Simulation summary

We ran r2SCAN on an O atom (bonded to 1 In, 1 Ga and 1 Zn; 3.09 Å from the defect) at an O vacancy (charge +2; the missing O was bonded to 1 In and 2 Ga; nearest metals In at 2.3 Å, Ga at 2.5 Å, Zn at 2.9 Å, Ga at 3.1 Å and Ga at 3.5 Å) in amorphous InGaZnO4 of low density (5.53 g/cm³) (remark: not checked against measurements; a learned potential made the glass; without the cell's charged background, about 0.2 eV higher per unit of positive charge; with the core hole its sign may differ) and found that its ΔEB(O 1s, initial state) with respect to the pristine-film O average is -0.15 eV and its initial-state contribution to the O 1s binding energy shift, referenced to the same atom with no defect present is 0.15 eV.